## SiH3CH3 adsorbed on Ni/Si-terminated NiSi(111) precovered with 5.2 CH3 per nm², 1.16 nm² cell
rev-vdW-DF2 results
remark: this method missed its lab check on clean surfaces
adsorption energy (negative if bound): -0.27 eV
change in adsorption energy from the clean surface (positive if weaker): 0.11 eV

## diffusion of the Co self-interstitial along the coincidence interface of B20 CoSi(001) with Ta-terminated WC-type TaN(0001), 8:21 surface unit cells, twist angle 0°, in-plane strain in TaN of -0.5% and -1.5%
r2SCAN results
remark: this method missed its lab check; an idealized interface; the defect's lowest form includes an antisite, and might come apart; the host has moments that may be an artifact; not relaxed in its magnetic state; r2SCAN probably overstates its magnetism; may not be fully relaxed; the interface was relaxed in a higher electronic state
segregation energy from the same defect in bulk CoSi (negative if bound): -3.11 eV

## GaAs (gallium(III) arsenide), Ta on the Ga site (Ta(Ga)), charge state +1, 1 unpaired electron, free-carrier scattering neglected, defect concentration 1 × 10²⁰ cm⁻³
r2SCAN + T-matrix and Boltzmann transport results
remark: this method missed its lab check on dopants that give free carriers; leaves out scattering by the defect's spin or reorientation; the force constants are rough; sensitive to a small gap between the defect's levels
mean phonon-defect scattering rate from the mass change alone (0.5 THz): 0.030 ns⁻¹
mean phonon-defect scattering rate from the mass change alone (1 THz): 0.80 ns⁻¹
mean phonon-defect scattering rate from the mass change alone (1.5 THz): 15 ns⁻¹
mean phonon-defect scattering rate from the mass change alone (2 THz): 60 ns⁻¹
mean phonon-defect scattering rate from the mass change alone (3 THz): 22 ns⁻¹
mean phonon-defect scattering rate from the mass change alone (4 THz): 7.7 ns⁻¹

## Ge(001) with an overlayer of GeO2, Ge atom (bonded to 1 O at 1.79 Å and 3 Ge at 2.47 to 2.51 Å; 1.5 Å from the defect's centre; 0.9 Å into the amorphous GeO2 from the interface) at an O vacancy (charge 0; 1.5 Å into the amorphous GeO2 from the interface) in a stack
HSE06 ΔSCF results
remark: atoms' shifts narrowly missed their lab check; one small model of the interface
core-level Ge 2p binding-energy shift (relative to the same atom without the defect): -0.15 eV

## hexagonal boron nitride, Si–O complex (Si(B)–O(N)), at the measured lattice, charge -1, spin 1/2, about C1 symmetry, nucleus: B with 3 N at 1.42 to 1.46 Å, 2.58 Å from the atom with the most spin
HSE06 results
remark: this charge is never the stable one; in a test radical the isotropic part was over 25% off the all-electron value
principal ¹¹B hyperfine value (smallest in size): 5.97 MHz
principal ¹¹B hyperfine value (middle in size): 7.01 MHz
principal ¹¹B hyperfine value (largest in size): 8.61 MHz
core-polarization part of the isotropic ¹¹B hyperfine coupling: -0.16 MHz

## tetragonal ordered Ge0.25Si0.75 (space group P-4m2, no. 115), Ir on the Ge site (Ir(Ge)), ordered alloy
DD-RSH-CAM results
remark: spin-orbit coupling matters here, and is left out; less sure for a partly filled d or f shell; this method missed its lab check
transition level below conduction band (0/-1): 0.12 eV

## B-Nb2O5 (space group C2/c), Bi on Nb's site
HSE06 results
remark: a further charge may be stable
highest stable charge: 1 e
lowest stable charge: -2 e

## surface reaction O3* → O2* + O* on the (211) face of rhodium at an initial methylcyclopentadienyl (MeCp) coverage of 1.7 nm⁻², periodic surface cell of 1.78 square nanometres
harmonic transition-state theory on optB88-vdW//rev-vdW-DF2 results
remark: the same calculation in rev-vdW-DF2 missed its lab check on clean surfaces' barriers; the layer rearranges into a lower form than its reference; it may split as it lands; the layer has a lower arrangement that the search missed; no saddle was found on the path
log10 of the backward rate constant in s⁻¹ (300 °C, per site at unit coverages): -10.1

## amorphous As2Se3, reaction Se-Se + HF → Se-F + H-Se of one molecule with one Se-Se bond, at one 2.37 Å bond picked as typical, with the attacked Se bonded to 1 Se and 1 As, and the leaving Se to 1 Se and 1 As at an angle of 90° to the bond, at the transition state
r2SCAN+rVV10 results
remark: a learned potential made the glass; other bonds change too
imaginary wavenumber with the rest of the glass held still: 300 cm-1
distance from the attacked Se to the leaving Se: 3.71 Å
distance from the attacked Se to the molecule's F: 2.10 Å
distance from the molecule's F to the transferred H: 1.39 Å
distance from the leaving Se to the transferred H: 1.58 Å

## an extra Sb atom in amorphous Pd80Si20, relaxed from the largest voids, mean over sites
RPBE on r2SCAN geometries results
remark: not checked against measurements; a learned potential made the glass
solution energy (against bulk Sb): -0.27 eV
solution energy at the easiest hop's saddle (against bulk Sb): 0.52 eV

## interstitial O close to the interface of Al2O3 on the As-terminated (001) surface of In0.5Ga0.5As, 0.0 Å into the amorphous Al2O3 from interface 1, the upper As-terminated (001) face of In0.5Ga0.5As against Al2O3, bonded to 2 Al + 1 Ga at charge 0, bonded to 2 Al at charge -2, Fermi level at the VBM of In0.5Ga0.5As, against O2 molecules
HISS results
remark: one site in one model; the defect moves or rebonds away from this site; not checked against measurements
formation energy (charge 0): -4.18 eV
formation energy (charge -2): -1.98 eV

## surface reaction CH3CH_ads → CH3_ads + CH_ads at the Si/Ti-terminated (0001) surface of Ti5Si3
harmonic transition-state theory on optB88-vdW//rev-vdW-DF2 results
remark: the same calculation in rev-vdW-DF2 missed its lab check on barriers; the program warned about an electronic state
log10 of the forward rate constant in s⁻¹ (200 °C): 2.6
log10 of the forward rate constant in s⁻¹ (300 °C): 4.6
log10 of the forward rate constant in s⁻¹ (400 °C): 6.1
log10 of the backward rate constant in s⁻¹ (300 °C, per site at unit coverages): -3.6

## bixbyite indium(III) oxide, Ru on the In site (Ru(In)), charge +1, spin 1, on the In site with 6 O at a mean 2.18 Å, about Ci symmetry, nucleus: Ru with 6 O at 1.97 to 2.05 Å, part of the defect and with the most spin
PBEsol on HSE06 geometries results
net spin on the atom (in its Voronoi cell): 1.440 electrons

## gaseous Te(SiMe3)F, name: fluoro(trimethylsilyl)tellurium
binary-encounter-Bethe (BEB) theory on Hartree-Fock orbitals with an ωB97M-V threshold results
remark: this method missed its lab check
peak total electron-impact ionization cross section: 17.2 Å²

## a-In–Ga–Zn–O with cation ratio In:Ga:Zn = 2:3:1, O atom (bonded to 1 In, 1 Ga and 2 Zn; 3.73 Å from the defect) at an O vacancy holding one H (charge +1; as H on metal; the missing O was bonded to 1 In, 2 Ga and 1 Zn; nearest metals Ga at 1.8 Å, Zn at 2.2 Å, In at 2.4 Å, Ga at 3.1 Å and Zn at 3.5 Å)
r2SCAN results
remark: such values missed their lab check; a learned potential made the glass; includes a lasting rearrangement of the glass
quadrupole coupling C_Q of ¹⁷O: -0.59 MHz
field-gradient asymmetry η: 0.62

## individual chlorine atom on otherwise adsorbate-free silicon (100) with rows of buckled dimers forming a p(2×2) structure
PBEsol results
remark: not checked against measurements
adsorption energy from the free atom (negative if bound): -4.136 eV

## the first transition state in the aqueous cleavage of the Ge-N bond of Ge(OH)3-NHGeH3 (a cluster model of germanium oxynitride) by water, 3 further explicit waters, in pure water, associative path; at this point: Ge-O forms and 2 H transfers
ωB97M-V/SMD//B3LYP-D4 results
Ge-N Wiberg bond order (bond to the leaving group): 0.52
intrinsic atomic orbital charge on the central Ge: 1.67 e
intrinsic atomic orbital charge on the leaving N: -0.86 e
Ge-O Wiberg bond order (forming bond): 0.28

## SiH3 adsorbed on Si-terminated TaSi2(10-12) precovered with 7.9 CH3 per nm², 1.53 nm² cell
rev-vdW-DF2 results
remark: this method missed its lab check on clean surfaces; the surface itself rearranges; the layer has a lower arrangement that the search missed
formation energy (against SiH4(g) and H2(g)): -0.54 eV
change in adsorption energy from the clean surface (positive if weaker): 0.34 eV

## first transition state in the aqueous cleavage of the Si-H bond of SiH(NH2)2-H (a cluster model of hydrogen-rich nitride or polysilazane) by water, 3 further explicit waters, in pure water, associative path; at this point: Si-O forms and H transfer
B3LYP-D4/C-PCM results
Si-H distance (bond to the leaving group): 1.479 Å
magnitude of the imaginary frequency: 278 cm-1
Si-O distance (forming bond): 2.273 Å
angle between the forming bond and the bond to the leaving group: 81 degrees

## alpha-Al2O3 (space group R-3c), Cr on Al's site, charge +1, spin 1, about C1 symmetry, nucleus: Al with 6 O at 1.83 to 2.02 Å, 2.83 Å from the atom with the most spin
HSE06 results
remark: the isotropic part lacks core polarization
principal ²⁷Al hyperfine value (smallest in size): 2.27 MHz
principal ²⁷Al hyperfine value (middle in size): 2.30 MHz
principal ²⁷Al hyperfine value (largest in size): 5.06 MHz

## the second transition state in the aqueous cleavage of the Si-O bond of Si(CH3)(OH)2-OSiH3 (a cluster model of a low-k organosilicate) by F⁻, 2 further explicit waters, etchant at 1 mol/L, associative path; at this point: Si-O breaks
B3LYP-D4/C-PCM results
Si-O distance (bond to the leaving group): 2.293 Å
magnitude of the imaginary frequency: 168 cm-1

## Al(CH3)2F* → Al(CH3)F* + CH3* on D0₂₃ ZrAl3(110) (Al-terminated)
rev-vdW-DF2 results
remark: this method missed its lab check
activation barrier from the adsorbed reactant: 0.00 eV
energy of the transition state relative to the gas-phase reactant: -1.52 eV

## α-cristobalite SiO2(101) surface with 4.9 single silanol groups per nm², band of the bend of CH bonded to two C and Hf (the 4th highest in wavenumber of 4 such; 4 modes per cell) at the reacting site after the step O-H* + Hf(MeCp)2Me(OMe) → O-Hf(MeCp)2Me* + MeOH, slab model with a cell area of 1.6 nm²
PBEsol results
remark: such values missed their lab check in r2SCAN+rVV10; the product may have lower forms
harmonic wavenumber (intensity-weighted mean): 784 cm-1

## a-In–Ga–Zn–O with cation ratio In:Ga:Zn = 1:3:6, Ga atom (bonded to 4 O; 3.67 Å from the defect) at an O vacancy (charge 0; the missing O was bonded to 2 Ga and 2 Zn; nearest metals Ga at 1.5 Å, Zn at 1.6 Å, Zn at 2.3 Å, Ga at 2.7 Å and Ga at 3.5 Å)
r2SCAN results
remark: such values missed their lab check; a learned potential made the glass; the sign means little, as η is near 1
quadrupole coupling C_Q of ⁷¹Ga: 16.4 MHz
field-gradient asymmetry η: 0.99

## cubic GaP (gallium(III) phosphide) (space group F-43m, no. 216), Ga primary knock-on atom (PKA), single 18.8 eV recoil event, 4 P nearest neighbours, 144-atom supercell at 0 K, initial velocity ~3° from [100] and 53° from the vector to one of those neighbours, aimed to miss the P atom 4.2 Å ahead by 1.8 Å
r2SCAN molecular dynamics results
kinetic energy of the struck atom (at 6.01 fs): 17.85 eV
kinetic energy of the struck atom (at 7.61 fs): 17.34 eV
kinetic energy of the struck atom (at 12.57 fs): 15.55 eV
kinetic energy of the struck atom (at 17.82 fs): 13.95 eV
kinetic energy of the struck atom (at 27.12 fs): 12.33 eV
kinetic energy of the struck atom (at 38.94 fs): 10.98 eV

## a-InGaO (In:Ga = 1:5), O atom (bonded to 1 In and 2 Ga; 3.25 Å from the defect) at an O vacancy holding one H (charge -1; as H on metal; the missing O was bonded to 1 In and 2 Ga; nearest metals Ga at 1.8 Å, In at 2.1 Å, Ga at 2.1 Å, Ga at 3.4 Å and Ga at 3.6 Å)
r2SCAN results
remark: such values missed their lab check; a learned potential made the glass; metals trap two of the electrons, and in HSE06 such forms are almost never as stable as charge +1
quadrupole coupling C_Q of ¹⁷O: 4.53 MHz
field-gradient asymmetry η: 0.25

## In dangling bond (backed by two P and one O) with Si in place of the In near the interface of Al2O3 on In-terminated InP(001), 0.4 Å below interface 1 on the InP side, top Al2O3/cation-terminated InP(001) interface
HSE06 results
remark: one site in one model; shallow levels aren't counted; the defect moves or rebonds away from this site
stable charge with the Fermi level at the VBM of InP: 2 e
stable charge with the Fermi level at the CBM of InP: 0.00 e

## cubic NbN (niobium mononitride) (space group Fm-3m, no. 225), tensile loading in the [211] direction, uniaxial stress state
r2SCAN results
remark: in r2SCAN the structure is unstable, or nearly so, even before it's strained
volume change (at 1% tensile strain): 0.2 %
volume change (at 2.5% tensile strain): 0.6 %
volume change (at 5% tensile strain): 1.3 %
volume change (at 7.5% tensile strain): 1.9 %
volume change (at 10% tensile strain): 2.2 %
volume change (at 12.5% tensile strain): 2.7 %

## amorphous In-Ga oxide (In:Ga = 3:1), O vacancy with one H 2.6 Å away (charge 0; as H on metal; the missing O was bonded to 2 In and 1 Ga; the metals nearest to the vacant site are Ga at 1.9 Å, In at 2.3 Å, In at 2.3 Å, Ga at 3.0 Å and In at 3.4 Å)
HSE06 results
remark: not checked against measurements; a learned potential made the glass
energy relative to the mean of the two neighbouring charge states (positive if this form is never stable): 1.61 eV

## excess hydrogen atom in a-W4N, in one simulation cell, at the energetically most favorable site, 1.88, 1.94 and 1.96 Å from neighboring W atoms
r2SCAN results
remark: a learned potential made the glass
vibrational frequency of H in the fixed host (lowest of three modes): 750 cm⁻¹
vibrational frequency of H in the fixed host (middle of three modes): 1132 cm⁻¹
vibrational frequency of H in the fixed host (highest of three modes): 1365 cm⁻¹

## N at the Σ7 (321)[-111] symmetric tilt grain boundary in fcc Ir, interstitial, 3.62 solute atoms per nm²
LAK + Landauer transport results
remark: the same calculation in r2SCAN missed its lab check on pure metals' clean boundaries; may not be converged
specific resistance added to the clean boundary's: -0.078 fΩ m²
specific resistance: 0.739 fΩ m²
mean electron reflection probability: 59.3 %
Landauer conductance per area: 0.8033 ×10¹⁵ S/m²

## aminated monoclinic HfO2(001) with 3.8 bridging NH2 and 3.8 bridging OH per nm², recoil ejection of Hf(NH2) from the surface, Hf at z_top − 2.15 Å (z_top = highest atom), Hf(NH2) kicked as one unit along the outward normal with its shared ligands, bonded to the surface via 5 Hf-O and 1 N-Hf, A = 1.06 nm², T = 0 K, 14.65 eV recoil, single trajectory, fragment = kicked atoms + ligands that went with them − any that came off
r2SCAN molecular dynamics results
remark: may be off, as the trajectory didn't conserve energy well
magnetic moment within the departing fragment's atomic spheres (at 176.8 fs): 0.00 μB
magnetic moment within the departing fragment's atomic spheres (at 222.08 fs): 0.00 μB
magnetic moment within the departing fragment's atomic spheres (at 273.07 fs): 0.00 μB
magnetic moment within the departing fragment's atomic spheres (at 337.57 fs): 0.00 μB
magnetic moment within the departing fragment's atomic spheres (at 406.41 fs): 0.00 μB